First-principles data

DFT (LDA) run on nonpolar orthorhombic Pbcn polymorph of Hf₀.₇₅Zr₀.₂₅O₂ at an Ti cation fraction of 6.25%, fully relaxed Hf₂₃Zr₇Ti₂O₆₄ supercell, one special quasi-random structure (remark: not checked against measurements) finished: pseudocubic short-axis length = 4.891 Å, intermediate edge length of the pseudocubic cell = 5.118 Å, longest edge of the pseudocubic cell = 5.597 Å
RPBE on r²SCAN geometries run on Mo3Si [Pm-3n], dissolved W, rich limits set by the pure elements or spontaneous vacancies, ignoring other compounds (remark: not checked against measurements) finished: Mo-rich equilibrium activation enthalpy of interstitial diffusion, with its most stable site as the zero of energy = 8.33 eV, Si-rich equilibrium activation enthalpy of interstitial diffusion, with its most stable site as the zero of energy = 8.74 eV
DFT (r2SCAN) run on Sc at the [1-10] Σ19 (116) symmetric tilt grain boundary in bcc Mo, Mo substitutional site, 2.6 Å off the boundary plane, 1 solute/0.61 nm² (remark: this method missed its lab check) finished: E_seg vs. substitutional solute in bulk Mo (E_seg < 0: segregation favored) = -0.93 eV
DFT (r2SCAN) run on Mn atom inserted into amorphous Si₃N₄, +1 charge state, average over supercells (remark: not checked against measurements; a learned potential made the glass; the guest binds to a flaw of the glass in some cells; a lower path may be missing) finished: migration barrier over 10 Å from the lowest-energy site = 3.54 eV